{"compound": "Zr3TaC4", "space_group": "Pm-3m", "method": "LDA", "mean density of states in a window of roughly ±0.2 eV centred on EF [states/eV per atom]": 0.209}